{"compound": "cubic AsB", "space_group": "F-43m, cubic", "system": "Bi_As", "method": "DD-RSH-CAM", "distance from the Bi atom to its nearest neighbour, B (charge 0) [Å]": 2.23, "displacement of the Bi atom from the lattice site (charge 0) [Å]": 0.01}